short-circuited W(110)/wurtzite Al0.67Sc0.33N(0001)/W(110) capacitor, 8 cation planes thick, ordered alloy with zigzag chains of the rarer cation, bcc W strained to fit the film, abrupt single-domain model, with 1/3 N added for each outermost cation at its top interface, at the top electrode; LDA on r2SCAN+rVV10 geometries (remark: the same calculation in r2SCAN+rVV10 missed its lab check; includes any change in the interface's bonding); ΔΦB for electrons (P away from electrode − P toward electrode) -0.33 eV